First-principles data

Q: What does r2SCAN give for neutral V_O (site 4 of 4) in orthorhombic Nb1 O9 Sr3 Ti2 (space group Cmmm, #65) (30-atom cell)?
A: The near-Fermi-level density of states (DOS, window half-width ≈ 0.4 eV) is 0.272 states/eV per atom.

Q: What does SG4 give for Au_Zn in tetragonal Al2 Cu4 Ti1 Zn1 (space group P4/mmm, #123) (1 in 4)?
A: The near-Fermi-level density of states (DOS, window half-width ≈ 0.4 eV) is 0.427 states/eV per atom.

Task: estimate the LDA result for neutral Cᵢ in monoclinic N6 Ti1 V1 W4 (space group Pm, #6) (24-atom cell).
Answer: near-Fermi-level density of states (DOS, window half-width ≈ 0.4 eV) 0.384 states/eV per atom

Q: What does r2SCAN give for neutral V_W (site 1 of 8) in monoclinic ordered W₀.₆₈₇₅Mo₀.₃₁₂₅ (space group Pm, #6) (32-atom cell)?
A: The near-Fermi-level density of states (DOS, window half-width ≈ 0.4 eV) is 0.474 states/eV per atom.